Simulation summary

LDA run on tetragonal silver tungsten sulfide (space group I-42m) finished: formation energy = -0.43 eV/atom
HSE06 run on Ca2Pd4SiGeAs2 (space group Amm2) finished: formation energy = -0.89 eV/atom
HSE06 run on Ta4NiCo (space group I422) finished: formation energy = -0.14 eV/atom
LAK run on CdHg4Se2Te3 (space group R3m) (remark: doubtful: it includes the strain energy of another functional's geometry) finished: formation energy = -0.13 eV/atom